First-principles data

Q: What does GGA-PBEsol give for ordered AlAs0.6Sb0.4 (No. 160)?
A: The V/N is 25.3 Å3/atom.

Task: estimate the PET-OMat-S (machine-learned potential) result for the (001) AgAuTe surface (No. 12) (t_film = 16.7 Å).
Answer: specific surface energy 0.20 J m⁻²

Task: estimate the r²SCAN result for ZrTiSi2Te2 (P4mm) (remark: doubtful: it relaxed to a cell whose proportions differ from the given one's by over 8%).
Answer: V/N 22.1 Å3/atom

Task: estimate the EAM (force field) result for the (110) surface of TiTa2 (I4/mmm) (7.0 Å film).
Answer: specific surface energy 1.79 J m⁻²

Q: What does HISS give for the (001) PdAg2 surface (No. 62) (t_film = 13.6 Å)?
A: The near-Fermi-level density of states (DOS, window half-width ≈ 0.2 eV) is 0.224 states/eV per atom.

Q: What does GGA-PBEsol give for the (11-20) surface of Ag3Al (P-6m2) (7.2 Å film)?
A: The specific surface energy is 1.19 J m⁻².

Q: What does HSE give for Pb substituting for In (6-fold site) in In7Sn3 (P63mc) (1 in 28)?
A: The near-Fermi-level density of states (DOS, window half-width ≈ 0.4 eV) is 0.436 states/eV per atom.

Task: estimate the r²SCAN result for Ba5SeS3Te (No. 44).
Answer: V/N 36.0 Å3/atom

Q: What does GGA-PBEsol give for a Cd_Al center (14-fold site) in ScTiNi4Al2 (No. 123) (sublattice concentration 1/8)?
A: The substitution energy E_sub is 1.10 eV.

Q: What does GGA-PBEsol give for a Co_Ni× center in Co4PtNi (No. 25) (periodic cell with 36 atoms)?
A: The near-Fermi-level density of states (DOS, window half-width ≈ 0.4 eV) is 1.106 states/eV per atom, the spin polarization P close to the Fermi level is -56.41 %, the total spin moment per cell is 47.32 μ_B and the maximum local spin moment is 1.768 μ_B.

Task: estimate the r²SCAN result for a (100) film of CaRuP (about 12 Å thick, orientation given in the ordered crystal's axes, with strontium in place of the outermost calcium).
Answer: near-Fermi-level density of states (DOS, window half-width ≈ 0.2 eV) 0.682 states/eV per atom

Q: What does HSE12s give for the (010) CdSnGe2O6 surface (No. 15) (t_film = 10.0 Å)?
A: The calculated Eg^dir is 2.528 eV.

Task: estimate the SCAN+rVV10 result for a v_Mg× center (site 1 of 2) in Mg4Ta3TiN8 (No. 166) (32-atom simulation cell, with respect to the elemental phases) (remark: doubtful: it includes the strain energy of another functional's geometry).
Answer: defect formation energy 2.03 eV

Task: estimate the PBEsol+D3(BJ) result for a sheet of ordered SnS1.5Se0.5 (No. 2) (2L).
Answer: electron affinity χ 5.34 eV

Task: estimate the HISS result for the (11-20) Sc4Ag2ZnGa surface (No. 166) (t_film = 11.8 Å).
Answer: near-Fermi-level density of states (DOS, window half-width ≈ 0.2 eV) 0.527 states/eV per atom

Task: estimate the HSE result for an Au_Ge center in chalcopyrite ZnGeAs2 (sublattice concentration 1/8).
Answer: calculated largest spacing between adjacent energy levels near the Fermi level 0.375 eV and calculated gap between the highest occupied and lowest unoccupied levels 0.000 eV
Experiment gives undoped ZnGeAs2 (I-42d) a band gap of 1.15 eV.

Task: estimate the HSE result for Ge2SnTe4 (No. 2).
Answer: near-Fermi-level density of states (DOS, window half-width ≈ 0.4 eV) 0.316 states/eV per atom

Task: estimate the PET-OMat-S (machine-learned potential) result for Au3Zn7Cu (No. 8).
Answer: G_Hill 22.82 GPa, Young's modulus E in the Hill approximation 63.55 GPa, maximum phonon frequency at Γ (simulation cell) 175.7 cm⁻¹, ΔE_mix vs. C2/m Au3Cu8 and C2/m Au3Zn8 -26.31 meV atom⁻¹, Poisson's ratio (Voigt–Reuss–Hill average) 0.393 and longitudinal wave velocity of the polycrystalline aggregate 3.417 km/s

Task: estimate the EAM (force field) result for the (110) AgCu3 surface (No. 123) (t_film = 7.6 Å).
Answer: specific surface energy 1.16 J m⁻²

Task: estimate the r²SCAN result for Zn substituting for W in WAl5 (P6322) (1 in 8) (remark: doubtful).
Answer: substitution energy E_sub 2.36 eV

Task: estimate the HISS result for a C_i× center in Hf2InN (No. 194) (periodic cell with 32 atoms).
Answer: near-Fermi-level density of states (DOS, window half-width ≈ 0.4 eV) 0.270 states/eV per atom

Q: What does PET-OMat-S (machine-learned potential) give for the (001) MgAu8Ga2 surface (No. 12) (t_film = 12.4 Å)?
A: The specific surface energy is 0.66 J m⁻².

Task: estimate the MACE-MPA-0 (machine-learned potential) result for the (10-10) Ti2Co3Si surface (No. 194) (t_film = 12.4 Å).
Answer: specific surface energy 2.55 J m⁻²

Q: What does r²SCAN give for chalcopyrite AgGaTe2?
A: The lattice parameter a is 6.362 angstrom and the cell parameter along the c axis is 12.12 angstrom.
Experiment gives AgGaTe2 (I-42d) a = 6.301, c = 11.96 Å (chalcopyrite, 298 K).